Calculations on a (100)-oriented Mg₃SSeTe surface (Imm2) (4.3 Å thick) with DFT-r2SCAN (remark: doubtful: the cells may differ in a second way, such as a distortion that only some of them made, so their differences needn't come from the stated change) yield an E_vac − E_VBM of 5.7 eV.
Calculations on IrMnGe₂ (P6/mmm) with RPBE yield a total magnetic moment per atom of 0.4 μB per atom.
With vdW-DF2, we obtain for GeSb₂Se₄ (R3m) a volume per atom of 31 A^3/atom.
With DFT-PBEsol, we obtain for InAlPSb (R3m) a density of states N(E) averaged over approximately EF ± 0.4 eV of 0.114 states/eV per atom.
With PET-MAD-S 1.6 (machine-learned potential), we obtain for a neutral vacant Ti site (Va_Ti) (site 3 of 3) in a sheet of Ti₃ZrTe₄P₂ (vs. pure elements, 20 atoms/cell) a formation enthalpy of 3.7 eV.
Calculations on GeSi2 (P1) with HSE06@PBE yield a calculated largest spacing between adjacent energy levels near the Fermi level of 1.081 eV and a calculated E_gap (HOMO-LUMO) of 1.081 eV.
With DFT-r2SCAN, we obtain for a neutral vacant N site (Va_N) (next to 4 Hf and 2 Ti) in ordered Hf₀.₅Ti₀.₅N (P4/mmm) (vs. pure elements, 32 atoms/cell) (remark: doubtful: it includes the strain energy of another functional's geometry) a formation enthalpy of 3.8 eV.
Calculations on SnSi₃GeC₅ (C222₁) with MACE-MPA-0 (machine-learned potential) yield a Hill-averaged shear modulus GH of 111.3 GPa, a VRH Young's modulus of 276.6 GPa, a highest Γ-point phonon frequency of the simulation cell of 779.0 1/cm, a mixing energy relative to SnSi₄C₅ and SnGe₄C₅ in the I4̄m2 structure of 13.36 meV per atom, a Hill-averaged Poisson ratio of 0.243 and an empirically predicted hardness HV of 16.80 GPa.